Computed values

One impact of a neutral 15 eV Ar atom on rearranged a-Si3N4 slab with NH2 and NH species (incident along the normal, on a line that passes 1.12 Å from N 4.2 Å below the top and 0.41 Å from Si 5.2 Å below the top, slab at 0 K, depths below the host's highest atom, negative above it) was studied in r2SCAN molecular dynamics (remark: the total energy wasn't well conserved; one trajectory, not a mean; a learned potential made the glass), where its PE gain (t = 47.8 fs) equals 4.67 eV, its PE gain (t = 50.8 fs) equals 5.51 eV, its PE gain (t = 95.8 fs) equals 7.77 eV, its PE gain (t = 157.3 fs) equals 6.57 eV, its PE gain (t = 194.8 fs) equals 5.02 eV and its PE gain (t = 245.8 fs) equals 3.45 eV.

Within r2SCAN molecular dynamics, one impact of a neutral 6.8 eV Xe atom on clean (111)-oriented platinum surface (incident at 30° from the normal, on a line that passes 1.91 Å from Pt at the top and 0.58 Å from Pt at the top, slab at 0 K, depths below the host's highest atom, negative above it) (remark: one trajectory, not a mean) is found to have a PE gain (t = 161.7 fs) of 2.68 eV, a PE gain (t = 197.7 fs) of 2.42 eV, a PE gain (t = 233.7 fs) of 2.97 eV, a PE gain (t = 269.7 fs) of 2.81 eV, a PE gain (t = 305.7 fs) of 2.32 eV and a PE gain (t = 347.7 fs) of 1.58 eV.

Within r2SCAN molecular dynamics, one impact of a neutral 15 eV He atom on clean (100)-oriented tungsten surface (incident along the normal, on a line that passes 1.27 Å from W at the top and 1.01 Å from W 1.5 Å below the top, slab at 0 K, depths below the host's highest atom, negative above it) (remark: one trajectory, not a mean) is found to have a PE gain (t = 17.3 fs) of 13.43 eV, a PE gain (t = 23.8 fs) of 2.30 eV, a PE gain (t = 29.1 fs) of 0.53 eV, a PE gain (t = 31.6 fs) of 0.34 eV, a PE gain (t = 36.7 fs) of 0.37 eV and a PE gain (t = 81.7 fs) of 0.84 eV.

Within r2SCAN molecular dynamics, the recoil ejection of SiCl from the surface of initially clean asymmetric-dimer Si(100)-p(2×2) with Cl added to a coverage of 1.7 × 10¹⁴ atoms/cm² (kick along the outward normal to the group SiCl as a whole, which has 3 Si-Si bonds to the surface and whose Si lies 1.93 Å below the highest atom, 1.18 nm² cell at 0 K, one trajectory after a recoil of 9.227 eV) is found to have a PE gain (t = 122.9 fs) of 6.88 eV and a PE gain (t = 157.04 fs) of 7.11 eV.

Within r2SCAN molecular dynamics, one impact of a neutral 25 eV Ar atom on amorphous SiO2 with 4.1 Si-CH3 per nm² (incident along the normal, aimed at a point 0.1 Å from the highest Si atom, on a line that passes 1.28 Å from H 1.7 Å above the top and 1.40 Å from C 0.8 Å above the top, slab at 0 K, depths below the host's highest atom, negative above it) (remark: the total energy wasn't well conserved; one trajectory, not a mean; a learned potential made the glass) is found to have a PE gain (t = 171.3 fs) of 11.74 eV and a PE gain (t = 211.5 fs) of 10.84 eV.

Within r2SCAN molecular dynamics, one impact of a neutral 25 eV Ar atom on bare monoclinic HfO2(-111) (incident along the normal, aimed at a point 0.1 Å from the highest Hf atom, on a line that passes 1.69 Å from O at the top and 0.10 Å from Hf 0.9 Å below the top, slab at 0 K, depths below the host's highest atom, negative above it) (remark: one trajectory, not a mean) is found to have a PE gain (t = 1.2 fs) of -0.02 eV, a PE gain (t = 7.1 fs) of -0.04 eV, a PE gain (t = 13 fs) of 0.05 eV, a PE gain (t = 19 fs) of 0.95 eV, a PE gain (t = 25.2 fs) of 8.05 eV and a PE gain (t = 31.1 fs) of 20.63 eV.